rev-vdW-DF2//r²SCAN+rVV10 gives the reaction PC4H11O3* + PC4H10O3* → P2C8H19O5* + H2O* at a full inhibitor layer of butylphosphonic acid (bound by BuPO3H2 → PC4H10O3* + ½ H2; 5.7 per nm²) on bare Ru(0001) surface (simulation cell cross-section 1.57 nm²) (remark: r2SCAN+rVV10 missed its lab check on layers' densities and losses; other bonds change too; the products may lie far above their lowest places) a reaction energy to the adsorbed products of 1.01 eV. rev-vdW-DF2 gives SiH₂OH* dissociation to SiHOH* + H* at the (321) surface of molybdenum (remark: not checked against measurements) a reaction energy for separately adsorbed reactants and products of -0.40 eV.